Simulation summary

Task: estimate the r2SCAN ΔSCF on r2SCAN+rVV10 geometries result for an O atom (in Cl3H2HfO3Si; bonded to H and Hf; accepting an H bond from O; one of 2 alike) of the adsorbed product of the step Hf-O-H* + SiCl4 → Hf-O-SiCl3* + HCl (earlier: HfCl4 binds at O-H and loses Cl as HCl, then H2O replaces the grafted group's Cl with OH, releasing HCl (three times)) on α-cristobalite SiO2(101) with 4.9 single silanols per nm² (coverage 0.61 per nm²) (remark: its lab check passed, but had no case like this; the product may have lower forms).
Answer: O 1s binding energy (referenced to the vacuum level of the adsorbate-free surface, calibrated to one measured line) 537.89 eV, O 1s BE shift from the substrate signal -0.08 eV, ΔBE_initial(O 1s) vs. substrate peak -0.07 eV and final-state (screening) contribution to the O 1s binding energy shift from the substrate line -0.01 eV

Q: What does PBEsol ΔSCF on r2SCAN+rVV10 geometries give for a surface O atom (bonded to Ga, Zn and In, and to Hf of the adsorbate; 1.7 Å below the adsorbate-free surface's top heavy atom) beside intact adsorbed Hf(NMe2)4 on bare, unpassivated amorphous InGaZnO<sub>4</sub> (surface coverage 0.86 nm⁻²) (remark: its lab check passed, but had no case like this; one small patch, and a learned potential made the glass; partly dissociated, with a bond stretched by over 18%)?
A: The O 1s binding energy (referenced to the vacuum level of the adsorbate-free surface, calibrated to one measured line) is 536.05 eV and the O 1s BE shift from the substrate signal is -0.04 eV.

Task: estimate the HSE06 ΔSCF on r2SCAN+rVV10 geometries result for a surface O atom (bonded to 2 Hf, and to Al of the adsorbate; 0.1 Å above the adsorbate-free surface's top heavy atom; O-Hf 1.98 to 2.45 Å, O-adsorbate Al 1.78 Å) beside reacted AlMe3 (split into C2H6Al (on Hf and O) and CH3 (on Hf)) on clean (001)-oriented monoclinic HfO<sub>2</sub> surface (surface coverage 0.95 nm⁻²) (remark: its lab check passed, but had no case like this; the surface is metastable, as it has a lower form; other products may be lower).
Answer: O 1s binding energy (referenced to the vacuum level of the adsorbate-free surface, calibrated to one measured line) 535.61 eV and O 1s BE shift from the substrate signal -0.44 eV

Task: estimate the RPBE ΔSCF on r2SCAN+rVV10 geometries result for an O atom (bonded to S, and to Al and Ni of the surface) of intact adsorbed SO2 on bare, unpassivated (110) NiAl (surface coverage 1.08 nm⁻²) (remark: its lab check passed, but had no case like this).
Answer: O 1s BE (vs. E<sub>F</sub>, one-point calibration to experiment) 530.90 eV

Q: What does HSE06 ΔSCF on r2SCAN+rVV10 geometries give for a surface O atom (bonded to H and 2 Al, and to Ta of the adsorbate; donating an H bond to O; 1.4 Å below the adsorbate-free surface's top heavy atom) beside intact adsorbed TaF5 on amorphous Al2O3 with 7.2 OH per nm² (coverage 0.90 per nm²) (remark: its lab check passed, but had no case like this; one small patch, and a learned potential made the glass; the surface is metastable, as it has a lower form; a bond of the surface opens)?
A: The O 1s binding energy (referenced to the vacuum level of the adsorbate-free surface, calibrated to one measured line) is 536.95 eV and the O 1s BE shift from the substrate signal is 0.96 eV.